DFT results

[r2SCAN+rVV10] LaY4Te5 (Immm): mean Bader effective charge QB of La = 1.42 e, mean Bader effective charge QB of Y = 1.64 e, mean Bader effective charge QB of Te = -1.60 e
[r2SCAN+rVV10 shifted to the HSE06 gap] Rb8IBr4Cl3 (R-3m): long-wavelength index of refraction = 1.60, high-frequency dielectric constant = 2.55, RI at 589 nm = 1.62, Δn(λ → ∞) = 0.000, birefringence at 589 nm = 0.000, Abbe number = 39
[r²SCAN] LaScGa4 (P6/mmm): σ_abs/V for a small spherical nanoparticle in water at λ = 400–700 nm = 14 μm²/μm³, σ_abs/V for a small spherical nanoparticle in water at λ = 700–1350 nm = 4.4 μm²/μm³
[r2SCAN+rVV10] RbKAgAs (P21/m): E_form = -0.47 eV atom⁻¹